First-principles data

According to the study of doping limits (r2SCAN, against HSE06's band edges), BaBi2O6 in Pnma has an n-type doping limit below the CBM of -1.60 eV.

At the the study of doping limits (r2SCAN, against HSE06's band edges) level, β-GaO(OH) in Pmn21 shows an n-type doping limit below the CBM of 1.32 eV.

According to the study of doping limits (r2SCAN, against HSE06's band edges), CsAgTe in Cmcm, orthorhombic has an n-type doping limit below the CBM of 1.00 eV.

According to the study of doping limits (r2SCAN, against HSE06's band edges), AgCuHgGeSe4 in I-4, tetragonal has an n-type doping limit below the CBM of -0.25 eV, a p-type doping limit relative to the valence band maximum of 0.36 eV and a lower of the n-type and p-type doping limits of -0.25 eV.

At the the study of doping limits (r2SCAN, against HSE06's band edges) level, ZnGa3ON3 in P1, triclinic shows an n-type doping limit below the CBM of 0.12 eV and a p-type doping limit relative to the valence band maximum of 2.17 eV.

At the the study of doping limits (r2SCAN, against HSE06's band edges) level, Y2O2Se in P-3m1 shows an n-type doping limit below the CBM of -0.65 eV, a p-type doping limit relative to the valence band maximum of -0.51 eV and a lower of the n-type and p-type doping limits of -0.65 eV.

At the the study of doping limits (r2SCAN+rVV10, against HSE06's band edges) level, Li2MgSnSe4 in Pmn21, orthorhombic shows an n-type doping limit below the CBM of 0.70 eV, a p-type doping limit relative to the valence band maximum of 0.83 eV and a lower of the n-type and p-type doping limits of 0.70 eV.

According to the study of doping limits (r2SCAN+rVV10, against HSE06's band edges), Ga12SbAs2P9 in P31m, trigonal has an n-type doping limit below the CBM of -0.04 eV and a p-type doping limit relative to the valence band maximum of -0.96 eV.

At the the study of doping limits (r2SCAN+rVV10, against HSE06's band edges) level, tetradymite-type Sb2Te2Se shows an n-type doping limit below the CBM of 0.03 eV and a p-type doping limit relative to the valence band maximum of -0.56 eV.

According to the study of doping limits (r2SCAN, against HSE06's band edges), Na3BiO4 in P2/c, monoclinic has an n-type doping limit below the CBM of -1.28 eV.

At the the study of doping limits (r2SCAN, against HSE06's band edges) level, Sr2CaZnGaAsO4 in P21/m, monoclinic shows an n-type doping limit below the CBM of 0.54 eV.

At the the study of doping limits (r2SCAN, against HSE06's band edges) level, olivine-type Ca2SiS4 shows an n-type doping limit below the CBM of 0.97 eV and a p-type doping limit relative to the valence band maximum of 0.18 eV.